Compound & Space group & Case & Functional & Remark & Result \\
\hline
ErSiO & R$\bar{3}$m & start: r²SCAN & G₀W₀@r2SCAN & 4f levels left out & minimum direct G0W0 band gap (r2SCAN starting point) 1.75 eV; r2SCAN-based G0W0 direct–fundamental gap difference 0.34 eV \\
La$_{5}$Te$_{7}$ & C2/m & - & r2SCAN+rVV10 & - & theoretical density 6.02 g/cm³; E$_{compound}$ − E$_{competing}$ phases 42 meV/atom; energy of cohesion 5.06 eV per atom; electronic DOS g(E$_{F}$) 0.17 per eV per atom \\
Sc$_{5}$Bi$_{4}$Te & I4/m & - & r2SCAN+rVV10 & - & shear modulus G 39 GPa; tensile modulus 99 GPa \\
Zr$_{3}$BeN & Cmcm & - & r2SCAN meta-GGA & - & B$_{0}$ 140 GPa \\
La$_{3}$Pd$_{4}$ & R$\bar{3}$ & - & r2SCAN meta-GGA & - & average volume per atom 24 Å³ per atom \\
HfTiN2 & R-3m & - & the Boltzmann equation for a metal (on r2SCAN's electron-phonon coupling, with PBEsol's spin-orbit correction) & - & electronic mean free path ℓ at room temperature from r²SCAN, with any spin–orbit coupling correction included 3.5 nm; ρ$_{ph}$(300 K) 22.34 uOhm cm; line resistivity at 8 nm linewidth and 300 K (square cross-section, r2SCAN with any spin-orbit coupling correction) 29.5 uOhm cm; Drude relaxation time at room temperature (r2SCAN, with any spin-orbit correction) 4.4 fs; resistivity anisotropy ρ$_{max}$/ρ$_{min}$ (r2SCAN, with any spin-orbit correction) 1.20; r2SCAN electron-phonon resistivity at room temperature in the lowest-resistivity direction, including any SOC correction 21.12 uOhm cm \\
Sr$_{2}$Ga & C2/m & - & r2SCAN meta-GGA & - & line resistivity at 8 nm linewidth and 300 K (square cross-section, r2SCAN with any spin-orbit coupling correction) 79.6 uOhm cm; electron momentum relaxation time at room temperature (Drude model) 14.9 fs; phonon-limited resistivity at 77 K from the Ziman formula (r2SCAN, including any spin-orbit correction) 15.74 uOhm cm; ħω_p (r²SCAN) 2.12 eV; r2SCAN phonon-limited temperature coefficient of resistivity α at room temperature with any correction for spin-orbit coupling 0.342 % per K; resistivity anisotropy ρ$_{max}$/ρ$_{min}$ (r2SCAN, with any spin-orbit correction) 2.32 \\
1T-SiTe2 & P-3m1 & - & Meep, on r2SCAN & - & extinction ratio of the wire grid at 248 nm 30.4 dB; wire-grid polarizer transmittance at 248 nm 52 % \\
Ag$_{2}$GaBSe$_{4}$ (101) & I$\bar{4}$ & - & r2SCAN+rVV10 & - & surface energy σ 0.4 J m⁻² \\
PdTeCl$_{2}$ & P$\bar{1}$ & scheme: MBD-FI, parts: layers & HSE06+TS & - & E$_{exf}$ (HSE06+TS) 11.0 meV/Å^2 \\
ZnGaPS & R3m & - & HSEsol & - & static ε$_{r}$ 10 \\
CdI2-type SiS2 & P-3m1 & - & PBEsol, with HSE06's band energies & - & acoustic-phonon contribution to the hole resistivity, to the nearest 5% 25 %; hole momentum relaxation time 16 fs; mobility of holes in the c direction for tetragonal, trigonal or hexagonal symmetry 68 cm²/(V s); mobility of holes along the most favourable axis, computed using full matrix elements 68 cm²/(V s); magnitude of the thermoelectric power α for hole doping of 10¹⁸ cm⁻³ within that model 610 μV/K; hole density-of-states effective mass (HSE06 bands) 4.58 m0 \\
chalcopyrite lithium aluminum telluride & - & - & Boltzmann equation in r2SCAN+rVV10 & - & wave-like tunneling fraction of the lattice thermal conductivity at room temperature from the Boltzmann transport equation with r2SCAN 1.53 %; lattice thermal conductivity anisotropy ratio κ$_{max}$/κ$_{min}$ at room temperature (BTE, r2SCAN) 1.34; minimum principal component of κ$_{ph}$(300 K) from the BTE at the r²SCAN level 5.64 W/(m K); average phonon linewidth-to-frequency ratio at room temperature from the Boltzmann transport equation with r2SCAN 1.04 %; average κ$_{lat}$ (r2SCAN+vdW, 300 K) 6.28 W/(m K) \\
211 MAX phase Zr$_{2}$AlC & - & - & phonons alone in r2SCAN, at 300 K & - & electronic mean free path ℓ at room temperature from r²SCAN, with any spin–orbit coupling correction included 8.5 nm; ρ$_{ph}$(300 K) 23.47 uOhm cm \\
MnCo$_{2}$Ga$_{4}$ & P4/mmm & - & r2SCAN meta-GGA & the magnetic order is undecided & site magnetic moment (max.) 3.10 Bohr magnetons; saturation magnetization 0.00 T; unsigned degree of spin polarisation at E$_{F}$ 0.00 %; FM stabilisation energy against the most favourable competing order -2 meV per magnetic atom \\
Ca2Fe2N3 & C2/m & - & HSE06 hybrid DFT & - & computed E$_{g}$^dir 1.59 eV \\